Computed values

[r2SCAN with HSE06 band edges] MgZn7Se8 (F-43m), point defect Sn_Zn, an ordered alloy, on the 4b site with 4 Se neighbours at a mean 2.47 Å, with the pure elements as reservoirs (remark: not checked against measurements): ΔH_f (E_F = E_VBM + E_g/2) = 1.95 eV, most stable charge state with the Fermi level at midgap = 1 e